Formula; System; Theory; Remark; Bulk-to-segregation-site energy difference for the solute, substitutional in bulk RuAl as reference (negative = exothermic segregation) [eV]
P substituting for Ru at the Σ3 (111)[1-10] symmetric tilt grain boundary in RuAl with the CsCl structure; replacing ruthenium 1.2 Å from the grain-boundary plane, one solute atom for every 0.62 nm²; r²SCAN; not checked against measurements; -1.79